cadmium(II) telluride (CdTe), Cd-site Os, charge +2, atom: Cd with 4 Te at 2.81 to 2.98 Å, 4.6 Å from the defect
functional: PBEsol ΔSCF on r2SCAN geometries
remark: such values missed their lab check, which had only other elements
Cd 3d core-level shift (CLS) referenced to the ideal bulk crystal: 0.43 eV